Calculations on AgAl<sub>5</sub>Co (Cm) with MACE-MPA-0 (machine-learned potential) yield a lowest optical phonon frequency at Γ (imaginary shown as negative) of 61.01 1/cm. Calculations on GaInP<sub>2</sub> (P3m1) with PET-MAD-S 1.6+D3(BJ) (machine-learned potential) yield a lowest optical phonon frequency at Γ (imaginary shown as negative) of 64.97 1/cm. Calculations on Al<sub>4</sub>AsP<sub>3</sub> (R3m) with PBE+D3(BJ) yield a lowest optical phonon frequency at Γ (imaginary shown as negative) of 69.48 1/cm. With MACE-MPA-0 (machine-learned potential), we obtain for AgCuPtSn (F-43m) a lowest optical phonon frequency at Γ (imaginary shown as negative) of 80.94 1/cm. With PBE, we obtain for BrCl<sub>2</sub>Cs<sub>3</sub> (P-3m1) a lowest optical phonon frequency at Γ (imaginary shown as negative) of 47.23 1/cm, an orientationally averaged electronic relative permittivity ε<sub>r</sub>,∞ of 2.797, a static refractive index n(0) averaged over directions of 1.673 and an optical birefringence (extraordinary minus ordinary) of 0.000. Calculations on Na<sub>2</sub>NbO<sub>6</sub>Ta (Cm) with MACE-MPA-0 (machine-learned potential) yield a lowest optical phonon frequency at Γ (imaginary shown as negative) of 61.93 1/cm. Calculations on a two-dimensional crystal of CrMoO<sub>6</sub> with PBEsol yield a lowest optical phonon frequency at Γ (imaginary shown as negative) of 82.24 1/cm. Calculations on hexaiododisilane (SiI<sub>3</sub>) (C2/m) (in the unit cell of SiBr<sub>3</sub>) with LDA yield a lowest optical phonon frequency at Γ (imaginary shown as negative) of 36.17 1/cm. Calculations on TiTaAg2 (P2/m) with EAM (force field) yield a lowest optical phonon frequency at Γ (imaginary shown as negative) of -27.57 1/cm. With AM05, we obtain for Al<sub>2</sub>NP (P3m1) (under biaxial strain of +1% in the (0001) plane) a lowest optical phonon frequency at Γ (imaginary shown as negative) of 145.9 1/cm. With EAM (force field), we obtain for WMo2 (P-3m1) (+2.4% uniaxial strain along [0001], other dimensions held) a lowest optical phonon frequency at Γ (imaginary shown as negative) of 159.3 1/cm. With PET-OMAD-S (machine-learned potential), we obtain for KNaZn2F6 (Fm-3m) (at 3 GPa) a lowest optical phonon frequency at Γ (imaginary shown as negative) of -114.8 1/cm. With PET-MAD-S 1.6 (machine-learned potential), we obtain for tetragonal tin monophosphide a lowest optical phonon frequency at Γ (imaginary shown as negative) of 204.8 1/cm. With PBE+D3(BJ), we obtain for thallium gallium sulfide (TlGaS<sub>2</sub>) (P-6m2) a lowest optical phonon frequency at Γ (imaginary shown as negative) of 19.72 1/cm. Calculations on MnCo8Ni (P3m1) with PET-OMat-S (machine-learned potential) yield a lowest optical phonon frequency at Γ (imaginary shown as negative) of 48.19 1/cm. Calculations on a two-dimensional crystal of tantalum ditelluride (TaTe<sub>2</sub>) with PBEsol yield a lowest optical phonon frequency at Γ (imaginary shown as negative) of 108.7 1/cm.